compound & space group & system & functional & ionization energy [eV] \\
\hline
MgZnO$_{2}$(100) & Pmma & thickness t = 6.4 Å & DFT (PBEsol) & 5.17 \\
Zn$_{5}$S$_{4}$Se(100) & I$\bar{4}$m2 & thickness t = 3.8 Å & DFT (r2SCAN) & 6.11 \\